rev-vdW-DF2 gives the band of the antisymmetric Ge-H stretch of GeH3 bonded to Ge (2 modes per cell) at the reacting site after the step GeH4(g) + Cl* → GeH3* + HCl(g) (at a surface Ge atom next to Si) on Cl-covered Si(001)-2×1 (2.4 nm² cell) (remark: not checked against measurements; the product may have lower forms) an IR intensity per cell with the field normal to the surface of 0.8 km/mol. r²SCAN+rVV10 gives the band of the O-H stretch of weakly hydrogen-bonded OH bonded to Si (2 modes per cell) at the reacting site after the step O-H* + O-MoCl4* → (O)2MoCl3* + HCl (earlier: MoCl5 binds at O-H and loses Cl as HCl) on SiO2 (amorphous, surface OH: 4.1 nm⁻²) (cell area 1.5 nm²) (remark: not checked against measurements; one small patch, and a learned potential made the glass; the product may have lower forms) an IR intensity per cell with the field normal to the surface of 97 km/mol.